First-principles data

amorphous In-Ga-O with In:Ga = 1:1, O atom (bonded to 3 Ga; 3.24 Å from the defect) at an O vacancy with one H 3.2 Å away (charge -1; as H on metal; the missing O was bonded to 3 In and 1 Ga; the metals nearest to the vacant site are Ga at 1.7 Å, In at 1.8 Å, In at 2.5 Å, Ga at 3.6 Å and Ga at 3.7 Å) by LAK on r2SCAN geometries (remark: such values missed their lab check; a learned potential made the glass; metals trap two of the electrons, and in HSE06 such forms are almost never as stable as charge +1) -> C_Q(¹⁷O) 4.70 MHz
amorphous mixed oxide of indium, gallium and zinc in the atomic proportions 3:2:1, O atom (bonded to 2 Ga and 1 Zn; 3.41 Å from the defect) at an O vacancy (charge +2; the missing O was bonded to 1 In, 1 Ga and 2 Zn; nearest metals Ga at 2.3 Å, Zn at 2.3 Å, Zn at 2.5 Å, In at 2.6 Å and Zn at 3.1 Å) by LAK on r2SCAN geometries (remark: such values missed their lab check; a learned potential made the glass) -> C_Q(¹⁷O) 5.07 MHz
amorphous In-Zn-O with In:Zn = 2:1, O atom (bonded to 2 In and 2 Zn; 3.75 Å from the defect) at interstitial H (charge -1; as a hydroxyl; nearest metals Zn at 2.2 Å, In at 2.3 Å, In at 2.4 Å, In at 2.6 Å and Zn at 2.7 Å) by HSE06 on r2SCAN geometries (remark: such values missed their lab check; a learned potential made the glass; it may ionize in a larger cell; metals trap two of the electrons, and in HSE06 such forms are almost never as stable as charge +1; includes a lasting rearrangement of the glass) -> C_Q(¹⁷O) 6.31 MHz
am-In$_{2}$O$_{3}$, O atom (of a hydroxyl; neighbours In at 2.28 Å (which has 7 O), In at 2.35 Å (6 O), In at 2.58 Å (4 O); H at 0.967 Å; 0.97 Å from the defect) at interstitial H (charge -1; as a hydroxyl; nearest metals In at 2.6 Å, In at 2.7 Å, In at 2.7 Å, In at 2.9 Å and In at 2.9 Å) by HSE06 on r2SCAN geometries (remark: such values missed their lab check; a learned potential made the glass; metals trap two of the electrons, and in HSE06 such forms are almost never as stable as charge +1; includes a lasting rearrangement of the glass) -> C_Q(¹⁷O) -6.65 MHz, quadrupolar asymmetry parameter η$_{Q}$ 0.49
amorphous mixed oxide of indium, gallium and zinc in the atomic proportions 2:3:1, O atom (bonded to 1 In and 3 Ga; 3.67 Å from the defect) at an O vacancy (charge +2; the missing O was bonded to 2 In, 1 Ga and 1 Zn; nearest metals In at 2.1 Å, Ga at 2.2 Å, In at 2.3 Å, Zn at 2.6 Å and In at 3.2 Å) by r2SCAN (remark: such values missed their lab check; a learned potential made the glass) -> C_Q(¹⁷O) 1.99 MHz, quadrupolar asymmetry parameter η$_{Q}$ 0.66
amorphous In-Zn-O with In:Zn = 1:2, O atom (bonded to 1 In and 3 Zn; 2.81 Å from the defect) at interstitial H (charge +1; as a hydroxyl; nearest metals Zn at 2.3 Å, Zn at 2.4 Å, In at 2.5 Å, Zn at 2.5 Å and Zn at 2.6 Å) by LAK on r2SCAN geometries (remark: such values missed their lab check; a learned potential made the glass) -> C_Q(¹⁷O) -1.36 MHz
amorphous In-Ga-O with In:Ga = 2:1, O atom (neighbours Ga at 1.86 Å (which has 4 O), In at 2.25 Å (5 O), In at 2.35 Å (6 O), In at 2.41 Å (6 O); 2.4 Å from the defect) at an O vacancy (charge 0; the missing O was bonded to 1 In and 2 Ga; nearest metals Ga at 1.7 Å, Ga at 2.0 Å, In at 2.4 Å, In at 2.9 Å and Ga at 3.7 Å) by LAK on r2SCAN geometries (remark: such values missed their lab check; a learned potential made the glass; it may ionize in a larger cell; the sign means little, as η is near 1) -> C_Q(¹⁷O) -3.33 MHz, quadrupolar asymmetry parameter η$_{Q}$ 0.93
amorphous Ga-Zn-O with Ga:Zn = 2:1, O atom (bonded to 2 Ga and 1 Zn; 3.99 Å from the defect) at interstitial H (charge -1; as a hydroxyl; nearest metals Ga at 2.5 Å, Ga at 2.5 Å, Ga at 2.6 Å, Ga at 3.0 Å and Ga at 3.1 Å) by HSE06 on r2SCAN geometries (remark: such values missed their lab check; a learned potential made the glass; metals trap two of the electrons; includes a lasting rearrangement of the glass) -> C_Q(¹⁷O) 4.85 MHz